Ta$_{2}$N (space group P$\bar{3}$1m, no. 162), Cl interstitial (Cl$_{i}$), another low site, Cl next to 6 Ta and 1 N, host N displaced off the lattice sites, 2.06 Å from the nearest ideal Ta site; RPBE on rescaled r²SCAN geometries (remark: not checked against measurements; the lowest interstitial has a host atom off its site, which may take a high barrier to reach); relative energy (above r2SCAN's most stable site, which has Cl next to 6 Ta and 1 N, host N displaced off the lattice sites; without zero-point energy): 0.09 eV